Computed values

bare bixbyite Sc2O3(111), ligand transfer O* + Hacac → O-H* + acac*, which hands acac to a top Sc atom (originally bonded to 5 O), 1.67 nm² cell
functional: r2SCAN+rVV10
length of the new O-Sc bond in the product: 2.21 Å
length of the new H-O bond in the product: 0.97 Å